Simulation summary

## tetragonal Cs₅Ga₂ [P4/mmm]
r²SCAN results
remark: the magnetic order is undecided
maximum atomic magnetic moment μ_max: 0.05 μB
μ_0M: 0.01 T
magnitude of the spin polarization at the Fermi level: 5 %